According to r²SCAN, rhombohedral Na₄CaU₃N₈ (R3̄m) has a distance to the next valence band of 0.42 eV.

According to r²SCAN, Bi2Cu2HfO4Se2 (I4/mmm) has a distance to the next valence band of 0.44 eV.

According to r²SCAN, defect chalcopyrite HgAl₂Se₄ has a distance to the next valence band of 0.00 eV.

At the r2SCAN+rVV10 level, monoclinic Ba₃OSeS (P2₁/m) shows a distance to the next valence band of 0.02 eV.